- Sc6BBi2 (Fm-3m): DFT-r2SCAN permittivity at 633 nm (ε1) 11, permittivity at 633 nm (ε2) 21